DFT results

r2SCAN run on LaPd2Cu3 (P6/mmm) finished: average La Bader charge = 1.57 e, average Pd Bader charge = -0.61 e, average Cu Bader charge = -0.11 e
r2SCAN run on Mn4AlSiC2 (P-6m2) finished: average Mn Bader charge = 0.65 e, average Al Bader charge = 0.39 e, average Si Bader charge = -0.36 e, average C Bader charge = -1.32 e
r2SCAN+rVV10 run on FrAgZrSe3 (Cmcm) finished: average Fr Bader charge = 0.80 e, average Ag Bader charge = 0.17 e, average Zr Bader charge = 2.05 e, average Se Bader charge = -1.01 e
r2SCAN+rVV10 run on Cu3TaTe2Se2 (Cmm2) finished: average Cu Bader charge = 0.23 e, average Ta Bader charge = 1.52 e, average Te Bader charge = -0.42 e, average Se Bader charge = -0.70 e
r2SCAN run on MgZr2Ru5Si2 (P4/mbm) finished: average Mg Bader charge = 1.57 e, average Zr Bader charge = 1.72 e, average Ru Bader charge = -1.30 e, average Si Bader charge = 0.74 e
r2SCAN run on Zr3NiRhCuAl3 (P-6) finished: average Zr Bader charge = 1.52 e, average Ni Bader charge = -3.02 e, average Rh Bader charge = -2.65 e, average Cu Bader charge = -1.77 e, average Al Bader charge = 0.96 e
r2SCAN+rVV10 run on RbYMnSe3 (Cmcm) finished: average Rb Bader charge = 0.82 e, average Y Bader charge = 1.95 e, average Mn Bader charge = 1.02 e, average Se Bader charge = -1.26 e
r2SCAN run on TiNi5Zn2 (I4/mmm) finished: average Ti Bader charge = 1.46 e, average Ni Bader charge = -0.37 e, average Zn Bader charge = 0.20 e